Computed values

compound	space group	case	method	remark	result
beta-N4Si3	P6_3/m, No. 176	gold at an interstitial site, μ_tot(q = +1) = 0 μB, μ_tot(q = 0) = 1 μB	DD-r2SCAN	such values missed their lab check	relaxation energy (charge +1, from the geometry of charge 0) 0.94 eV; Huang Rhys factor (charge +1, from the geometry of charge 0) 14; effective phonon energy (charge +1, along the +1/0 configuration coordinate) 60 meV; relaxation energy (charge 0, from the geometry of charge +1) 1.01 eV; Huang Rhys factor (charge 0, from the geometry of charge +1) 15; effective phonon energy (charge 0, along the +1/0 configuration coordinate) 60 meV
α-quartz O2Si	P3_221, No. 154	oxygen-site carbon, μ_tot(q = 0) = 2 μB, μ_tot(q = -1) = 1 μB	r2SCAN	-	mass-weighted displacement ΔQ between the charge states (0/-1) 2.08 amu^½ Å; largest displacement of an atom between the charge states (0/-1) 0.29 Å
pair of neutral C and Ti atoms in vacuum	-	classical trajectories on the repulsive branch of the lowest potential curve found, at the stated c.m. energy	scalar-relativistic LDA	not checked against measurements	momentum-transfer cross section (at 100 eV) 1.85 Å²; momentum-transfer cross section (at 300 eV) 1.08 Å²; momentum-transfer cross section (at 1000 eV) 0.471 Å²; momentum-transfer cross section (at 3000 eV) 0.187 Å²
uncharged aqueous species [Zn(HO2)(OH)(H2O)3]	-	distorted trigonal bipyramidal, singlet, ligand bound by 1 O, protonated at O; ligand, in any protonation state: peroxide	ωB97M-V/SMD//B3LYP-D4 with no outer waters	-	HOMO energy -9.335 eV; LUMO energy (may be a diffuse state) 0.659 eV; continuum solvation energy -176.4 kJ/mol; dipole moment 9.23 D
the reaction ScCp2Cl* → Sc(cyclo[CCHCHCHCH])CpCl* + H* on Al/Sc-terminated Al3Sc(111)	-	-	harmonic transition-state theory on rev-vdW-DF2	this method missed its lab check on barriers	log10 of the forward rate constant in s⁻¹ (200 °C) 7.9; log10 of the forward rate constant in s⁻¹ (300 °C) 8.7; log10 of the forward rate constant in s⁻¹ (400 °C) 9.3; log10 of the backward rate constant in s⁻¹ (300 °C, per site at unit coverages) -0.1; log10 of the reaction probability per collision from the gas (300 °C) 0.0
cyclo[C(CH2CH3)(O)CHCHCHCH]* → CH3CH2C(O)CHCHCHCH* on Ni(111)	-	-	harmonic transition-state theory on RPBE//rev-vdW-DF2	-	log10 of the forward rate constant in s⁻¹ (200 °C) 5.8; log10 of the forward rate constant in s⁻¹ (300 °C) 7.1; log10 of the forward rate constant in s⁻¹ (400 °C) 8.0; log10 of the backward rate constant in s⁻¹ (300 °C) 5.1
GaInO4Zn	P2/m, No. 10	gallium-site tin paired with fluorine at an interstitial site, Ga and Zn ordered in rows, charge +1, spin 1/2, about Cs symmetry, nucleus: In with 6 O at 2.16 to 2.26 Å, 5.15 Å from the atom with the most spin	DD-PBE0 on HSE06 geometries	-	quadrupole coupling eQVzz/h of ¹¹⁵In 209 MHz; net spin on the atom (in its Voronoi cell) -0.001 electrons
B2 RuAl	Pm-3m	Ir on Al's site	RPBE	not checked against measurements	relaxation volume 2.6 Å³; local moment on the solute 0.7 μB; change in the total moment from the defect 1.8 μB; slope of the formation energy with tensile biaxial strain in the (001) plane -33 meV/%; slope of the formation energy with tensile strain under uniaxial stress along [100] -11 meV/%